Na3In(PO4)2 (space group C2/m) | r2SCAN | electronic dielectric constant: 2.64 | phonon contribution to the static permittivity: 9.71 | index of refraction: 1.62 | optical birefringence: 0.051 | reflectivity below the band gap: 0.057 | α_el: 14.0 Å³ per formula unit
CrB4 (space group Pnnm) | r2SCAN | T_c using a Morel–Anderson pseudopotential μ* of 0.10: 0.00 K | T_c using a Morel–Anderson pseudopotential μ* of 0.16: 0.00 K
Mn4GeSe8 (space group No. 216) | r2SCAN | Mn root mean square displacement (1D RMSD) at 298 K: 0.113 Å | Ge root mean square displacement (1D RMSD) at 298 K: 0.102 Å | Se root mean square displacement (1D RMSD) at 298 K: 0.118 Å
AuS (space group No. 12), T = 600 K | r²SCAN+rVV10 | median mean free path of heat-carrying phonons: 22 nm | median v_g of heat-carrying phonons: 1.7 km/s | median τ_ph (heat carriers): 12 ps
UCuAs2 (space group P4/nmm) | r2SCAN | enthalpy of formation: -0.68 eV per atom
Ca2MnGeO6 (space group No. 14), T = 300 K | r²SCAN+U | cubic anharmonic force as a percentage of the harmonic force at classical thermal displacements: 15 | Γ_4ph as a percentage of Γ_total for heat-carrying phonons: 7 | percentage contribution of tunneling to thermal conductivity: 10
YB4 (space group No. 127) | r²SCAN + spin-orbit coupling (remark: The undoped crystal's own electrons and holes change the coefficient by 10 μV/K or more up to 10²¹ per cm³ at 300 K, up to 10²¹ at 600 K and up to 10²¹ at 900 K, and the second set's often at heavier doping and lower temperature too. Those values hang on the overlap, and on giving electrons and holes the same relaxation time. r2SCAN can close a real gap. HSE06 gives these bands no gap) | electrical conductivity per relaxation time σ/τ of the undoped material at room temperature: 230 ×10¹⁸ per Ω m s | electrical conductivity per relaxation time σ/τ of the undoped material at 600 K: 230 ×10¹⁸ per Ω m s | electrical conductivity per relaxation time σ/τ of the undoped material at 900 K: 240 ×10¹⁸ per Ω m s
Ba2YInSe5 (space group No. 36) | r²SCAN+rVV10 and r²SCAN | vibrational frequency with the highest IR intensity: 153 cm⁻¹ | integrated intensity of the strongest infrared absorption band: 430 km/mol | ΣI_IR: 1973 km/mol | max. polar LO freq.: 250 cm⁻¹